First-principles data

Task: estimate the r2SCAN+rVV10//rev-vdW-DF2 result for CH3/Ir(211) (methylcyclopentadienyl precoverage 1.6 nm⁻²) (in-plane cell area 1.82 nm²) (remark: the same calculation in rev-vdW-DF2 missed its lab check on clean surfaces).
Answer: energy of adsorption (negative = exothermic) -2.62 eV

Q: What does RPBE-D3//r2SCAN+rVV10 give for Hf(NEtMe)4 adsorbed on bare rutile SnO2(110) (coverage 0.58 per nm², intact) (remark: not checked against measurements; partly dissociated, with a bond stretched by over 18%; depends on the slab's thickness; at best metastable, as a reacted form is lower in r2SCAN+rVV10)?
A: The adsorption energy, defined as E(adsorbate/surface) − E(surface) − E(free adsorbate) is -2.80 eV.